First-principles data

hydroxylated (0001) slab of hexagonal La2O3 (OH coverage: 10.0 nm⁻²), C atom (in C2H3O2; bonded to 2 O and C) of the adsorbed product of the step OH* + AcOH → OAc* + H2O, surface coverage 0.83 nm⁻² / r2SCAN+rVV10 (remark: one of several forms of this termination; the surface is metastable, as it has a lower form; the product may have lower forms) / shortest bond length C-O 1.25 Å / longest bond length C-O 1.28 Å / bond length C-C 1.51 Å / height above the adsorbate-free surface's top heavy atom 1.1 Å